At the HSE06 level, a Nb-on-Zn substitution in ZnMgO₂ [Pmc2₁, No. 26] (an ordered alloy, with the pure elements as reservoirs) (remark: a hybrid suits this metal reservoir poorly; not checked against measurements) shows a ΔHf (EF = E_VBM + Eg/2) of -2.29 eV, a stable charge state q at midgap EF of 3 e, a defect formation energy at the valence band maximum (q = +3) of -8.09 eV, a defect formation energy at the valence band maximum (q = +2) of -5.86 eV and a defect formation energy at the valence band maximum (q = +1) of -2.54 eV.